| compound | space group | case | theory | remark | result |
|---|---|---|---|---|---|
| MnFe7 intermetallic | I4/mmm, tetragonal | (100) slab, 9.9 Å film | HISS | - | calculated band gap 0.00 eV |
| lanthanum nickel aluminum germanide (La2NiAl4Ge2) | I4/mmm, tetragonal | (101) slab, 8.3 Å film | r2SCAN meta-GGA | - | density of states N(E) averaged over approximately EF ± 0.2 eV 0.433 states/eV per atom |
| IrSn2 intermetallic | Fm-3m, cubic | indium substituting for tin, 1 in 16 | HSE06 hybrid DFT | - | density of states N(E) averaged over approximately EF ± 0.4 eV 0.356 states/eV per atom |
| CaO2 | Pna21 | (010) surface, 3.6 Å film | r2SCAN meta-GGA | - | valence band maximum below the vacuum level 5.57 eV |
| potassium carbonate | P2_1/c, monoclinic | neutral carbon monovacancy, 24-atom cell, from the pure elements | MACE-MPA-0 (machine-learned potential) | doubtful: it relaxed to a cell whose proportions differ from the given one's by over 8% | formation enthalpy 6.80 eV |
| niobium tungsten carbide (Nb4W2C5) | C2, monoclinic | selenium substituting for carbon (site 4 of 5), 1 in 15 | r2SCAN meta-GGA | - | substitution energy E_sub 3.03 eV |
| SrIr2CuGa4 intermetallic | R-3m, rhombohedral | (11-20) slab, 4.2 Å film | r2SCAN meta-GGA | doubtful | density of states N(E) averaged over approximately EF ± 0.2 eV 0.427 states/eV per atom |
| Pt7Ni intermetallic | Fm-3m, cubic | cobalt substituting for nickel, 1 in 4 | DFT (PBEsol) | - | density of states N(E) averaged over approximately EF ± 0.4 eV 1.400 states/eV per atom; spin polarisation in the vicinity of the Fermi level -23.84 %; highest spin magnetic moment among all atomic sites 2.188 μ_B |
| Ni8Au3 intermetallic | C2/m, monoclinic | - | PET-OMat-S (machine-learned potential) | - | bulk modulus B0 179 GPa |
| Mg3Y3Pt2Al intermetallic | P-62m, hexagonal | (10-10) slab, 12.9 Å film | HSE06 hybrid DFT | doubtful | density of states N(E) averaged over approximately EF ± 0.2 eV 0.603 states/eV per atom |
| TaW5 intermetallic | C2/m, monoclinic | (110) slab, 9.0 Å film | PET-OMat-S (machine-learned potential) | - | surface energy γ 3.54 J/m2 |
| Hf4SnGe | P4/mcc | (101) surface, 6.3 Å film | HSE06 hybrid DFT | - | calculated band gap 0.00 eV |
| BaC2 | C2/c | - | r2SCAN meta-GGA | - | lattice parameter along the a axis 7.568 Å; length of lattice vector b 4.778 Å; c-axis lattice parameter 8.187 Å; β (conventional cell) 108.7 ° |
| iron aluminum silicide (Fe2AlSi) | P4/mmm, tetragonal | (110) slab, 3.9 Å film | DFT-LDA | - | work function φ 4.63 eV |
| barium calcium cadmium arsenide (BaCaCdAs2) | Cmc2_1, orthorhombic | (100) slab, 4.4 Å film | MACE-MPA-0 (machine-learned potential) | - | surface energy γ 0.66 J/m2 |
| Ba3Ge2Te6 | I4/mmm, tetragonal | neutral tellurium monovacancy (6-fold site), 33-atom cell, from the pure elements | DFT (PBEsol) | - | formation enthalpy 0.55 eV |